{"formula": "Cu₂TiSe₃", "sg": "C2/m, No. 12", "xc": "an optimally tuned hybrid with spin-orbit coupling", "calculated band gap [eV]": 0.98}
{"formula": "UIrSi", "sg": "Pnma", "xc": "r2SCAN", "density [g/cm³]": 13.84, "energy above competing phases [meV/atom]": 10, "cohesive energy [eV/atom]": 6.60, "states at Fermi level [per eV per atom]": 0.45}
{"formula": "Mg₃CdSe₄", "sg": "P4̄3m, No. 215", "xc": "r2SCAN+rVV10", "density [g/cm³]": 3.91, "energy above competing phases [meV/atom]": 19, "cohesive energy [eV/atom]": 3.47}
{"formula": "Ge4TeS3", "sg": "P-1", "xc": "r2SCAN+rVV10", "shear modulus [GPa]": 18, "Young's modulus [GPa]": 44}
{"formula": "ScMoSi", "sg": "Pnma", "xc": "r2SCAN", "magnetic moment [μB/atom]": 0.00}
{"formula": "Ta₂GaC MAX phase", "xc": "r2SCAN", "spin polarisation of the current, negative for the minority spin [%]": 0.00, "lowest plasma frequency of any direction [eV]": 2.81, "highest plasma frequency of any direction [eV]": 5.76, "resistivity times mean free path [10⁻¹⁶ Ω m²]": 13.0, "resistivity times mean free path, along the best axis [10⁻¹⁶ Ω m²]": 9.9, "resistivity times mean free path, along the worst axis [10⁻¹⁶ Ω m²]": 34.1}
{"formula": "Sc₅SbSe₅", "sg": "C2/m, No. 12", "case": "(201̄)-oriented surface", "xc": "r2SCAN", "surface energy [J/m2]": 0.51}
{"formula": "CuIn₅Te₈", "sg": "C2, No. 5", "xc": "Boltzmann equation in r2SCAN+rVV10", "share of the lattice thermal conductivity that is tunnelling between modes in r2SCAN with dispersion forces at 300 K [%]": 2.49, "ratio of the best direction's lattice thermal conductivity to the worst's at 300 K by the Boltzmann equation in r2SCAN": 1.04, "lattice thermal conductivity in its worst direction at 300 K by the Boltzmann equation in r2SCAN [W/(m K)]": 2.76, "mean width of the phonons, as a share of their frequency, in r2SCAN with dispersion forces at 300 K [%]": 1.4, "mean lattice thermal conductivity at 300 K by the Boltzmann equation in r2SCAN [W/(m K)]": 2.82}